Calculated properties

CuNi2Y3Si5S (Pmmn) / r²SCAN / crystal density 5.19 g cm⁻³ / crystal binding energy relative to isolated atoms 5.28 eV/atom / D(E_F) 0.235 per eV per atom
Ru2ThBaSi2 (Pmma) / r²SCAN / crystal density 7.46 g cm⁻³ / energy above the convex hull of competing phases 144 meV atom⁻¹ / crystal binding energy relative to isolated atoms 5.67 eV/atom / D(E_F) 0.61 per eV per atom
GaInZn3O6 (R3m) / r²SCAN / crystal density 6.13 g cm⁻³ / crystal binding energy relative to isolated atoms 4.22 eV/atom
CdLa3NaO6 (R-3c) / r²SCAN / crystal density 6.55 g cm⁻³ / energy above the convex hull of competing phases 41 meV atom⁻¹ / crystal binding energy relative to isolated atoms 5.73 eV/atom
Ba2MgAu3 (Pmmn) / r²SCAN / crystal density 8.49 g cm⁻³ / energy above the convex hull of competing phases 10 meV atom⁻¹ / crystal binding energy relative to isolated atoms 3.41 eV/atom / D(E_F) 0.60 per eV per atom
Cu3La2Ba10O6N6 (Immm) / r²SCAN / crystal density 6.02 g cm⁻³ / energy above the convex hull of competing phases 78 meV atom⁻¹ / crystal binding energy relative to isolated atoms 4.76 eV/atom / D(E_F) 0.28 per eV per atom
PdZrAs (Pmmn) / r²SCAN / crystal density 8.75 g cm⁻³ / energy above the convex hull of competing phases 36 meV atom⁻¹ / crystal binding energy relative to isolated atoms 5.21 eV/atom / D(E_F) 0.38 per eV per atom
Al16CuPd6Sc6 (Fm-3m) / r²SCAN / crystal density 4.84 g cm⁻³ / energy above the convex hull of competing phases 67 meV atom⁻¹ / crystal binding energy relative to isolated atoms 4.46 eV/atom / D(E_F) 0.64 per eV per atom
Mg4HfTi3N8 (P2/m) / r2SCAN+rVV10 / crystal density 5.47 g cm⁻³ / energy above the convex hull of competing phases 19 meV atom⁻¹ / crystal binding energy relative to isolated atoms 5.83 eV/atom
AlGaO3 (P21/m) / r²SCAN / crystal density 4.83 g cm⁻³ / energy above the convex hull of competing phases 19 meV atom⁻¹ / crystal binding energy relative to isolated atoms 5.67 eV/atom
Pt2Os (Immm) / r²SCAN / crystal density 21.73 g cm⁻³ / energy above the convex hull of competing phases 159 meV atom⁻¹ / crystal binding energy relative to isolated atoms 6.33 eV/atom / D(E_F) 1.26 per eV per atom
YOF (Pnma) / r²SCAN / crystal density 5.57 g cm⁻³ / energy above the convex hull of competing phases 48 meV atom⁻¹ / crystal binding energy relative to isolated atoms 6.77 eV/atom [measured: YOF (rhombohedral, R-3m): density 5.23 g/cm³ (powder, X-ray density, X-ray diffraction)]
AlAuTe2 (I-42d) / r2SCAN+rVV10 / crystal density 6.73 g cm⁻³ / energy above the convex hull of competing phases 47 meV atom⁻¹ / crystal binding energy relative to isolated atoms 3.44 eV/atom
CoB (Pnma) / r²SCAN / crystal density 7.67 g cm⁻³ / crystal binding energy relative to isolated atoms 5.75 eV/atom / D(E_F) 0.114 per eV per atom [measured: density 7.25 g/cm³ (single crystal, 291 K, specific gravity)]
Pb4MgTi2WO12 (Pmm2) / r²SCAN / crystal density 8.59 g cm⁻³ / energy above the convex hull of competing phases 22 meV atom⁻¹ / crystal binding energy relative to isolated atoms 5.52 eV/atom
Cu2BaO4 (C2/m) / r2SCAN+rVV10 / crystal density 5.07 g cm⁻³ / energy above the convex hull of competing phases 42 meV atom⁻¹ / crystal binding energy relative to isolated atoms 4.56 eV/atom